Computed values

With HSE, we obtain for Al2Au3Sr in P6/mmm, #191 a bulk modulus B of 90 GPa.
Calculations on W3Ir2Ni in P4/mmm with HSE yield a bulk modulus B of 338 GPa.
With PET-OMAD-S (machine-learned potential), we obtain for Ga3In3As4Sb2 in P3m1 a bulk modulus B of 50 GPa.
With MACE-MPA-0 (machine-learned potential), we obtain for ScYOS2 in P4/nmm, #129 a bulk modulus B of 84 GPa.